DFT results

formula & symmetry & functional & remark & top zone-centre optical mode [cm^-1] \\
\hline
YAgHfS4 & Imma & PET-OMAD-S+D3(BJ) (machine-learned potential) & without LO-TO splitting & 362 \\